DFT results

orthorhombic MoOBr₂ [Immm] was studied in r2SCAN+U+rVV10, where its cell volume per atom equals 23 Å3/atom.

Lu2MnCrO7 [P41] was studied in r2SCAN+U, where its cell volume per atom equals 11 Å3/atom.